Computed values

Crystal & Theory & Ga–C bond distance (reacting bond, first reactant) [Å] & Mayer bond order of the first reactant's reacting gallium–carbon bond & First reactant's Hirshfeld charge on gallium [e] & Reacting H-N bond distance in reactant 2 [Å] & Mayer bond order of the reacting H-N bond in the second reactant \\
\hline
protolysis reaction Ga(CH$_{3}$)$_{3}$(g) + HN(CH$_{3}$)$_{2}$(g) → Ga(N(CH$_{3}$)$_{2}$)(CH$_{3}$)$_{2}$(g) + CH$_{4}$(g) & ωB97X-D3(BJ) & 1.97 & 1.03 & 0.52 & 1.01 & 0.98 \\
gas-phase formation of Ga(CH$_{3}$)(NH$_{2}$)$_{2}$ and CH$_{4}$ from Ga(CH$_{3}$)$_{2}$(NH$_{2}$) and NH$_{3}$ by protonolysis & ωB97X-D3(BJ) & 1.96 & 1.05 & 0.51 & 1.01 & 1.00 \\